Simulation summary

1. HfNbCrN3 [C2/m]: PET-OMat-S (machine-learned potential) (remark: not the ground state) formation energy -1.06 eV/atom
2. In2SSe2 [R3m]: RPA@r²SCAN formation energy -0.67 eV/atom
3. Ag2CuSnS4 [I-42m]: hybrid DFT (HSE06) (remark: doubtful: it includes the strain energy of another functional's geometry) formation energy -0.24 eV/atom
4. Sc3Hf2NbIr6 [Cmmm]: DFT-PBEsol formation energy -0.86 eV/atom